Calculated properties

Within r²SCAN, Al3InLa4 in R-3m, no. 166 is found to have an electrons per atom (filled shells, In 5p) of 1.9, a band centre from the Fermi level (filled shells, In 5p) of -1.55 eV, an electrons per atom (filled shells, Al 3p) of 1.9 and a band centre from the Fermi level (filled shells, Al 3p) of -1.45 eV. Within r²SCAN, AlPd12Y3 in P4/mmm, no. 123 is found to have an electrons per atom (filled shells, Y 4d) of 2.0, a band centre from the Fermi level (filled shells, Y 4d) of -2.77 eV, an electrons per atom (filled shells, Pd 4d) of 9.3, a band centre from the Fermi level (filled shells, Pd 4d) of -2.63 eV, an electrons per atom (filled shells, Al 3p) of 1.8 and a band centre from the Fermi level (filled shells, Al 3p) of -3.95 eV. Within r²SCAN+rVV10, C13H9N5O5Zn in C2/c, no. 15 is found to have an electrons per atom (filled shells, N 2p) of 3.1, a band centre from the valence band top (filled shells, N 2p) of -5.63 eV, an electrons per atom (filled shells, H 1s) of 0.7 and a band centre from the valence band top (filled shells, H 1s) of -6.49 eV. Within r²SCAN, Al3FeHf3Ge2 in P-62m, no. 189 is found to have an electrons per atom (filled shells, Hf 5d) of 3.2, a band centre from the Fermi level (filled shells, Hf 5d) of -2.92 eV, an electrons per atom (filled shells, Fe 3d) of 7.0, a band centre from the Fermi level (filled shells, Fe 3d) of -2.01 eV, an electrons per atom (filled shells, Al 3p) of 2.2 and a band centre from the Fermi level (filled shells, Al 3p) of -4.32 eV.